Crystal & Case & Functional & Remark & Gibbs energy of activation for TS1 measured from the separated reactants (Si-O formation and H transfer, 25 °C) [kJ mol⁻¹] \\
\hline
oxidation of the Si-Si bond in the silicon cluster model Si(SiH3)F2-SiH3 by H2O2 in aqueous solution & 6 extra explicit H2O, [etchant] = 1 M, multistep oxidation pathway & ωB97M-V/SMD//B3LYP-D4 & this method missed its lab check; in ωB97M-V/SMD it lies below a neighboring minimum, so is no barrier from that side & 27.9 \\